First-principles data

Task: estimate the PET-OMat-S (machine-learned potential) result for LaLuNi4Ga2 in P-6m2.
Answer: Hill shear modulus 36.86 GPa, Young's modulus (Voigt–Reuss–Hill average) 97.36 GPa, C$_{11}$ 178.2 GPa, C$_{12}$ 80.87 GPa, C$_{13}$ 53.78 GPa and C$_{33}$ 112.7 GPa